Simulation summary

DFT-LDA predicts that cubic Sn2CaSrO6 (Fm-3m, No. 225) (remark: doubtful: the cell and its end members may not have kept one structure) has an energy of mixing from SrSnO3 and CaSnO3 in the Pm-3m structure of 1.075 meV/atom.